DFT results

HSE06 predicts that the Si-vacancy pair (Si_Al–V_Al) in α-Al2O3 [R-3c, no. 167] (charge -1, spin 1/2, about C1 symmetry, nucleus: Al with 6 O at 1.84 to 1.99 Å, 1.99 Å from the atom with the most spin) has a quadrupole coupling eQVzz/h of ²⁷Al of 4.70 MHz, a field-gradient asymmetry η of 0.56, a net spin on the atom (in its Voronoi cell) of -0.006 electrons, a net s spin on the atom (in its PAW sphere) of -0.001 electrons, a net p spin on the atom (in its PAW sphere) of -0.003 electrons and a net d spin on the atom (in its PAW sphere) of -0.002 electrons.